At the r2SCAN meta-GGA level, HfNiAs (R3m) shows a ΔE$_f$ of -0.84 eV/atom.
At the r2SCAN meta-GGA level, ε-ZrH2 (I4/mmm) shows a ΔE$_f$ of -0.63 eV/atom. Experimentally, ZrH2 (I4/mmm) has a formation enthalpy of -40.4 kcal/mol (single crystal, 298.15 K).
At the r2SCAN meta-GGA level, LuCdZn$_2$As$_3$ (P$\bar{3}$m1) shows a ΔE$_f$ of -0.54 eV/atom.
At the r²SCAN+D4 level, TiGe$_4$Te$_5$ (Cm) shows a ΔE$_f$ of -0.13 eV/atom.
At the r²SCAN+rVV10 level, MgSb2 (Immm) shows a ΔE$_f$ of -0.13 eV/atom.
According to r²SCAN+rVV10, K$_2$MgSiS$_4$ (I$\bar{4}$2m) has a ΔE$_f$ of -1.38 eV/atom.
At the r2SCAN meta-GGA level, Zn$_2$PtRu$_3$O$_{12}$ (Cmmm) shows a ΔE$_f$ of -1.05 eV/atom.
At the r2SCAN meta-GGA level, Sc3TiN4 (Cmmm) shows a ΔE$_f$ of -2.12 eV/atom.
According to r²SCAN0, Ca$_7$PbTe$_8$F$_{48}$ (R3m) has a ΔE$_f$ of -2.85 eV/atom.
According to r2SCAN meta-GGA, SiC (P3) has a ΔE$_f$ of -0.24 eV/atom. In the lab, SiC (phase not stated) shows a formation enthalpy of -15 kcal/mol (298 K).
According to r²SCAN+rVV10, Ba4As2Te (Cc) has a ΔE$_f$ of -1.61 eV/atom.
At the r2SCAN meta-GGA level, Ca2TiO4 (Pba2) shows a ΔE$_f$ of -3.36 eV/atom.
At the r2SCAN meta-GGA level, Rb$_3$Nb$_8$O$_{12}$ (I4mm) shows a ΔE$_f$ of -2.31 eV/atom.
According to r2SCAN meta-GGA, SrLa3AlN3 (I4mm) has a ΔE$_f$ of -1.17 eV/atom.
According to r2SCAN meta-GGA, Li2LuSiN3 (C2/m) has a ΔE$_f$ of -1.21 eV/atom.
At the r2SCAN meta-GGA level, BaTaO$_3$ (Pn$\bar{3}$) shows a ΔE$_f$ of -2.98 eV/atom.